Computed values

Nb5SbSe3 (P42/m), no spin by r2SCAN+rVV10 -> formation enthalpy -0.71 eV atom⁻¹